Calculated properties

Crystal & Symmetry & System & Functional & Remark & Result \\
\hline
dissociative electron capture by gaseous MoOCl(OH) to form the MoOCl⁻ anion and neutral OH & - & - & ωB97M-V//ωB97X-D3(BJ) & not checked against measurements; a ground state's spin is unsure & thermochemical threshold at 0 K 3.04 eV \\
the gas-phase reaction [La(tBu)3]2 → 2 La(tBu)3 & - & - & ωB97M(2)//PBE0-D3(BJ) & not checked against measurements & dissociation enthalpy at 298 K 195.7 kJ/mol \\
gaseous NH2Br & - & name: bromoamine & binary-encounter-Bethe (BEB) theory on Hartree-Fock orbitals with an ωB97M-V threshold & not checked against measurements & total electron impact ionisation cross-section at 10 eV 0.00168 Å²; total electron impact ionisation cross-section at 12 eV 0.377 Å²; total electron impact ionisation cross-section at 15 eV 1.24 Å²; total electron impact ionisation cross-section at 20 eV 2.74 Å²; total electron impact ionisation cross-section at 30 eV 4.75 Å²; total electron impact ionisation cross-section at 50 eV 6.31 Å² \\
the reaction Al(N(CH3)2)Cl2* → Al(N(CH3)2)Cl* + Cl* on Al/Sc-terminated Al3Sc(111) & - & - & rev-vdW-DF2 & this method puts whole depositions too far uphill & reaction energy with each species adsorbed separately -0.05 eV \\
H₂O₂ adsorbed on hydroxylated hexagonal La₂O₃(0001) with 10.0 OH per nm² & - & coverage 0.83 per nm², intact & r2SCAN+rVV10 & one of several forms of this termination; the surface is metastable, as it has a lower form & shortest O_ads–La_surf bond distance 2.67 Å; closest H···O hydrogen-bonding contact from adsorbate O-H to the acceptor O 1.52 Å; largest change in d(O–H) from the free to the adsorbed molecule 0.069 Å; maximum adsorption-induced O–O bond length change 0.014 Å \\
gas-phase reaction Hf(vinyl)(NMe2)3 → HfH(NMe2)3 + C2H2 & - & - & transition-state theory on ωB97M(2)//PBE0-D3(BJ) & not checked against measurements & log10 of the HPL rate constant k∞ in s⁻¹ at 200 °C -8.8; log10 of the HPL rate constant k∞ in s⁻¹ at 300 °C -4.9; log10 of the HPL rate constant k∞ in s⁻¹ at 400 °C -2.2 \\
the reaction CH3CH2OH* → CH3CHOH* + H* on Mo(110) precovered with 10.7 F per nm² & - & 1.12 nm² cell & harmonic transition-state theory on RPBE//rev-vdW-DF2 & the layer has a lower arrangement that the search missed; the barrier may be too high, as the path starts above the reactants' lowest state; the layer rearranges into a higher form than its reference, and a lower one may exist & base-10 logarithm of the forward reaction rate constant in s⁻¹ at 200 °C -2.5; base-10 logarithm of the forward reaction rate constant in s⁻¹ at 300 °C 0.2; base-10 logarithm of the forward reaction rate constant in s⁻¹ at 400 °C 2.1 \\
β-Si₃N₄(0001) (NH₂: 6.0 nm⁻², NH: 6.0 nm⁻²) & - & band of the scissor of NH2 bonded to Si (2 modes per cell) at the reacting site after the step N-H* + HfCp(NMe2)3 → N-Hf(C5H5)(NMe2)2* + HNMe2, 1.5 nm² cell & rev-vdW-DF2 & not checked against measurements; the product may have lower forms & per-cell infrared absorption intensity for light polarized normal to the surface 22 km/mol \\
reaction MoCpN* → MoN* + (Cp)* on Mo/N-terminated β-Mo2N(001) & - & - & RPBE//rev-vdW-DF2 & DFT didn't follow the whole path & energy barrier for the surface reaction from the adsorbed initial state 1.45 eV \\
a 4-layer stack of BN in Ab Bc Cb Ac stacking & - & sites lettered from the bottom, anions in capitals & optB86b-vdW & not checked against measurements & in-plane lattice parameter a constrained to the monolayer value 2.510 Å; binding energy per interface between layers 25.24 meV/Å^2; ΔV (top vacuum − bottom vacuum) 0.0 mV; out-of-plane polarization P_2D (positive upward) 0.000 pC/m \\
reduced-density amorphous InGaZnO₄ (ρ = 5.53 g cm⁻³) & - & Ga atom (bonded to 4 O; 3.74 Å from the defect) at an O vacancy (charge 0; the missing O was bonded to 1 In, 2 Ga and 1 Zn; nearest metals Zn at 1.5 Å, Ga at 1.7 Å, Ga at 2.3 Å, In at 2.4 Å and Ga at 3.7 Å) & r2SCAN & not checked against measurements; a learned potential made the glass; with the core hole its sign may differ & Ga 1s binding energy shift without final-state effects, relative to the Ga average in the defect-free film -0.25 eV; initial-state Ga 1s core-level binding energy shift relative to the same atom in the defect-free structure 0.00 eV \\
non-crystalline Ta₂O₅ with 4.7 surface OH groups per square nanometer & - & bis(ethylcyclopentadienyl)ruthenium adsorbed on a full inhibitor layer of ethanol (bound by EtOH + OH* → C2H5O* + H2O; 4.7 per nm²), less one molecule per cell,, 1.27 nm² cell & transition-state theory on optB88-vdW//r2SCAN+rVV10 & not checked against measurements; one patch of a glass that a learned potential made; the slab has a lower form; with estimated vibrations & Arrhenius activation energy of molecular desorption at 250 °C 0.95 eV; log10(k_des/s⁻¹) for molecular desorption at 150 °C 6.9; log10(k_des/s⁻¹) for molecular desorption at 250 °C 9.1; log10(k_des/s⁻¹) for molecular desorption at 350 °C 10.6 \\
D88 Si₃Zr₅ & - & r2SCAN structure & r2SCAN + Boltzmann transport with a constant mean free path & this method missed its lab check; a component's sign depends on the scattering that is assumed; the bands' parts of the mean Hall coefficient nearly cancel, so unequal scattering could change even its sign & ordinary low-field Hall coefficient R_H for B ∥ a at 295 K (negative for electrons) -1.28 ×10⁻¹⁰ m³/C; R_H (ordinary, B → 0, B ∥ c, T = 295 K, negative if electron-like) 3.45 ×10⁻¹⁰ m³/C; orientationally averaged weak-field ordinary Hall coefficient at 295 K 0.292 ×10⁻¹⁰ m³/C \\
N_O in amorphous Ga-Zn oxide (Ga:Zn = 5:1) & - & at an O site originally bonded to Ga at 1.83 Å, Ga at 1.84 Å, Ga at 1.92 Å, Fermi level at the conduction band minimum, against ½N2 and ½O2 & HISS & a learned potential made the glass; not checked against measurements, and a related check on crystals missed; one site in one model & E_f (q = +1) 7.46 eV; E_f (q = -1) 2.45 eV \\
clean W(110) & - & reaction BuPO3H2 → O2P(OH)Bu* + H* (by O-H scission; BuPO3H2 = butylphosphonic acid), 1.13 nm² cell, gas at 10 Pa & transition-state theory on optB88-vdW//r2SCAN+rVV10 & r2SCAN+rVV10 missed its lab check on sticking probabilities & log10 of the net rate per site in s⁻¹ at 150 °C, ignoring competing reactions 4.3; log10 of the net rate per site in s⁻¹ at 250 °C, ignoring competing reactions 4.3; log10 of the net rate per site in s⁻¹ at 350 °C, ignoring competing reactions 4.3; log10 of the net rate per site in s⁻¹ at 450 °C, ignoring competing reactions 4.2 \\
gaseous MnMe(CO) & - & name: carbonyl(methyl)manganese & binary-encounter-Bethe (BEB) theory on Hartree-Fock orbitals with an ωB97M-V threshold & not checked against measurements; Hartree-Fock's electronic state may differ from DFT's; a structure keeps a stray imaginary mode & total electron impact ionisation cross-section at 8 eV 0.114 Å²; total electron impact ionisation cross-section at 10 eV 0.362 Å²; total electron impact ionisation cross-section at 12 eV 0.776 Å²; total electron impact ionisation cross-section at 15 eV 1.51 Å²; total electron impact ionisation cross-section at 20 eV 3.33 Å²; total electron impact ionisation cross-section at 30 eV 6.11 Å² \\
La2BiN & P4/nmm & r2SCAN structure & LAK + Boltzmann transport with a constant mean free path & the same calculation in r2SCAN missed its lab check; without dispersion, so weakly bound layers or chains may lie too far apart; its Fermi surface is small, so slight doping could change this greatly; it has a gap, or nearly one, in some functional, so may be no metal & 1/(e·abs(mean R_H)) at 295 K 0.0291 ×10²² cm⁻³; Hall mobility at 295 K normalized to a 1 nm mean free path 4.05 cm²/(V s) \\
KNb4O6 & P4/mmm & r2SCAN structure & HSE06 & - & Fermi velocity averaged over the Fermi surface 6.03 ×10⁵ m/s \\
vacuum-separated Hf₀.₅Zr₀.₅O₂ (001) slab containing 8 cation planes and constructed from the non-centrosymmetric orthorhombic structure (space group Pca2_1) & - & polar axis c, Hf and Zr in alternate planes, with 1 × (OH⁻ added on the positive face and H⁺ added on the negative face) per 26 Å² cell & r2SCAN+rVV10 & not checked against measurements; rough, as the bare film leaves this phase & formation energy per pair of surface charges from the clean film and H₂O (negative when energetically favoured) -1.809 eV \\
gaseous CuCl(thf) & - & thf: tetrahydrofuran & PBE0-D3(BJ) & - & Cu-Cl bond distance, center to ligand 2.053 Å; Cu-O bond distance, center to ligand 1.907 Å; intrinsic atomic orbital partial charge on the central copper 0.54 e; net atomic charge of the central copper atom by Bader partitioning 0.55 e \\
gas-phase reaction As(OiPr)3 → AsH(OiPr)2 + Me2CO & - & - & PBE0-D3(BJ) & - & absolute wavenumber of the transition state's imaginary normal mode 367 cm-1; breaking C-H bond length in the transition state 1.307 Å; breaking As-O bond length in the transition state 2.183 Å; As-H distance of the forming bond at the TS 1.784 Å \\
diamond cubic Si & Fd-3m & In on Si's site next to Zn on Si's site, charge 0, spin 1/2, about Cs symmetry, nucleus: Si with 4 Si at 2.35 to 2.36 Å, 3.78 Å from the atom with the most spin, mean of 2 alike & r2SCAN on HSE06 geometries & the cell is far too small for this state; the isotropic part lacks core polarization & ²⁹Si isotropic hyperfine coupling constant -4.18 MHz; ²⁹Si anisotropic HFCC A_aniso (A∥ = A_iso + 2A_aniso) -1.92 MHz \\
gaseous Ti2(C6H18N4Si)2(NMe2)4 in the saturated vapor over solid Ti2(C6H18N4Si)2(NMe2)4 (C6H18N4Si has SMILES CN(C)[Si]([N-2])(N(C)C)N(C)C) & - & molecular crystal, space group P-1, 1 formula unit per primitive cell & rev-vdW-DF2 & this method missed its lab check on differences between like compounds; melting and decomposition are ignored; this method overstates metal-organics' vapor pressures, on average over tenfold; this functional's sublimation energies depend on the pseudopotentials & mol. frac. at temp. where VP is 1 Torr 1 \\
amorphous HfO2 with 6.7 OH per nm² & - & surface Hf atom (bonded to 6 O, and to N of the adsorbate; 3.2 Å below the adsorbate-free surface's top heavy atom) beside intact adsorbed HNMe2, coverage 0.84 per nm² & PBEsol ΔSCF on r2SCAN+rVV10 geometries & its lab check passed, but had no case like this; one small patch, and a learned potential made the glass; less sure for a transition metal in a compound & ΔBE(Hf 4f7/2) vs. the substrate peak 0.16 eV \\